DFT-r2SCAN run on Rh3BaGe2 [Imma], Ga_Ge defect, on 1 of 12 sublattice sites finished: density of states N(E) averaged over approximately E_F ± 0.4 eV = 0.401 states/eV per atom
DFT-r2SCAN run on Al3GaP2As2 [P3m1], Al_P⁰ defect (next to 4 Al), supercell size: 32 atoms, reference: pure elements (remark: doubtful) finished: defect formation energy = 4.33 eV
DFT-r2SCAN run on Bi2BaO6 [P-31m], (10-11) face, 7.4 Å thick film finished: E_surf = 0.69 J/m^2
DFT-r2SCAN run on Al3Zr5N [P63/mcm], S_N defect, on 1 of 4 sublattice sites finished: density of states N(E) averaged over approximately E_F ± 0.4 eV = 0.665 states/eV per atom